bare TiN(100), reaction [C2H5S]* + Ru(EtCp)2 → EtCp* + [C2H5S]Ru(EtCp) (Ru(EtCp)2 = bis(ethylcyclopentadienyl)ruthenium) at a full inhibitor layer of diethyl sulfide (bound by Et2S → C2H5S* + C2H5*; 2.2 per nm²), less one molecule per cell,, 1.78 nm² cell, gas at 10 Pa | transition-state theory on optB88-vdW//r²SCAN+rVV10 (remark: not checked against measurements; no saddle was found; the products lie above the transition state; with estimated vibrations) | log10(r_net / s⁻¹) per site at 150 °C, competing reactions neglected: -24.5 | log10(r_net / s⁻¹) per site at 250 °C, competing reactions neglected: -18.6 | log10(r_net / s⁻¹) per site at 350 °C, competing reactions neglected: -15.1
amorphous SiO2 surface bearing 4.1 OH groups per nm², dicarbonyl(cyclopentadienyl)(ethyl)ruthenium adsorbed on a full inhibitor layer of bis(dimethylamino)dimethylsilane (bound by SiMe2(NMe2)2 + H* → SiC4H12N* + C2H7N; 2.1 per nm²), simulation cell cross-section 1.45 nm² | HSE06-D3(BJ)//r²SCAN+rVV10 (remark: not checked against measurements; one patch of a glass that a learned potential made; the slab has a lower form) | energy change on adsorption of the intact molecule (negative if bound): -0.80 eV
clean tungsten (110) surface, reaction HfCp(OMe)3 → C8H13HfO3* + H* (by C-H scission; HfCp(OMe)3 = (cyclopentadienyl)trimethoxohafnium) at a full inhibitor layer of aniline (bound by aniline → C6H6N* + ½ H2; 2.7 per nm²), less one molecule per cell,, simulation cell cross-section 1.48 nm² | r²SCAN+rVV10 (remark: not checked against measurements; from a constrained structure, not a true saddle) | transition-state energy relative to the separated reactants: -1.28 eV | ΔE‡ shift of the TS level by the inhibitor (inhibited − uninhibited, best site on each): 2.02 eV
amorphous HfO2 surface bearing 6.7 OH groups per nm², reaction O-H* + HfCl4 → O-HfCl3* + HCl at a full inhibitor layer of pivalic acid (bound by tBuCOOH + OH* → C5H9O2* + H2O; 3.3 per nm²), less one molecule per cell,, simulation cell cross-section 1.19 nm² | optB88-vdW//r²SCAN+rVV10 (remark: not checked against measurements; one patch of a glass that a learned potential made) | overall reaction energy, separated reactants to separated products: -0.69 eV
a-Al2O3 (7.2 OH/nm²) bearing O-Co(C5H5)* formed by O-H* + Cp2Co → O-Co(C5H5)* + CpH, reaction Co(C5H5)* + H2 → CoH(C5H5)* + H* (with that H on an atom that held the fragment), simulation cell cross-section 1.11 nm² | r²SCAN+rVV10 (remark: one patch of a glass that a learned potential made; the precursor's own reaction is doubtful; the reference surface isn't in its lowest form; the slab has a lower form) | partial charge of the reacting O atom at the transition state from Bader analysis: -1.56 e | partial charge of the reacting Co atom at the transition state from Bader analysis: 0.80 e
amorphous WO3 with 4.1 OH per nm² (a model of tungsten's native oxide), carrying the product of O-H* + RuCpEt(CO)2 → O-Ru(C5H5)(CO)2* + C2H6, reaction Ru(C5H5)(CO)2* + H2 → RuH(CO)2* + CpH, simulation cell cross-section 1.46 nm² | optB88-vdW//r²SCAN+rVV10 (remark: not checked against measurements; one patch of a glass that a learned potential made; the precursor's own reaction is doubtful) | overall reaction energy, separated reactants to separated products: 1.18 eV
Ru(0001) surface covered by a quarter monolayer of oxygen on hcp sites in a (2×2) pattern, bis(ethylcyclopentadienyl)ruthenium adsorbed on a full inhibitor layer of aniline (bound by aniline → C6H6N* + ½ H2; 4.0 per nm²), simulation cell cross-section 1.76 nm² | r²SCAN+rVV10 | nearest-neighbour distance from the molecule's H to inhibitor C: 2.59 angstrom | precursor Ru height above the top non-hydrogen atom of the undisturbed layer: 2.2 angstrom | net Bader charge of the adsorbed molecule: 0.00 e
clean copper (100) surface, bis(ethylcyclopentadienyl)ruthenium adsorbed, simulation cell cross-section 1.01 nm² | r²SCAN+rVV10 (remark: crowded by its periodic images) | shortest C–Cu distance between the molecule and the surface (C in the molecule, Cu in the surface): 2.49 angstrom | net Bader charge of the adsorbed molecule: -0.02 e
amorphous Si3N4 film surface with NH2 and NH site densities of 4.3 and 4.3 nm⁻², respectively, reaction C11H19O2* + H2O → Hthd + OH* at a full inhibitor layer of 2,2,6,6-tetramethyl-3,5-heptanedione (enol) (bound by Hthd + NH2* → C11H19O2* + NH3; 1.7 per nm²), simulation cell cross-section 1.16 nm² | r²SCAN+rVV10 (remark: one patch of a glass that a learned potential made; the slab has a lower form) | lower bound on the magnitude of the imaginary vibrational frequency at the transition state: 148 1/cm | zero-point vibrational energy (ZPVE) correction to the transition-state energy vs separated reactants: 0.03 eV
hydroxylated rutile SnO2(110), with 4.7 terminal OH and 4.7 bridging OH per nm², HfCl4 adsorbed on a full inhibitor layer of (dimethylamino)trimethylsilane (bound by SiMe3(NMe2) + H* → SiC3H9* + C2H7N; 2.3 per nm²), less one molecule per cell,, 1.29 nm² surface unit cell, gas-phase pressure of 10 Pa | transition-state theory on r²SCAN+rVV10 (remark: not checked against measurements; sensitive to the slab's thickness; with estimated vibrations) | common logarithm of the fraction of sites occupied by the intact molecule at equilibrium at 250 °C, disregarding reactions: 0.0
OH-covered wurtzite CoO(0001) (5.7 bridging OH/nm²) as a model for the native oxide on Co, reaction [C4H9O3P]* + Hf(NMe2)4 → NMe2* + [C4H9O3P]Hf(NMe2)3* (Hf(NMe2)4 = tetrakis(dimethylamido)hafnium) at a full inhibitor layer of butylphosphonic acid (bound by BuPO3H2 → PC4H10O3* + H*; 2.8 per nm²), less one molecule per cell,, simulation cell cross-section 1.40 nm² | rev-vdW-DF2//r²SCAN+rVV10 (remark: not checked against measurements; from a constrained structure, not a true saddle; this method nearly closes the oxide's gap) | transition-state energy relative to the separated reactants: 0.11 eV
Si(100)-(2×1), with one NH2 and one H on each dimer, and every NH2 on the same side of the row, reaction Si-H* + MoOCl4 → Si-MoOCl3* + HCl, 1.18 nm² cell, gas at 10 Pa | transition-state theory on rev-vdW-DF2//r²SCAN+rVV10 (remark: this method missed its lab check on sticking probabilities; an electron probably moves on adsorption; with estimated vibrations) | log10(r_net / s⁻¹) per site at 150 °C, competing reactions neglected: 0.5 | log10(r_net / s⁻¹) per site at 250 °C, competing reactions neglected: 1.3 | log10(r_net / s⁻¹) per site at 350 °C, competing reactions neglected: 0.9 | log10(r_net / s⁻¹) per site at 450 °C, competing reactions neglected: 0.6